DFT results

HfGe4SiN8 (C2/m) was studied in DFT (PBE), where its conduction-band effective mass equals 0.19 m₀.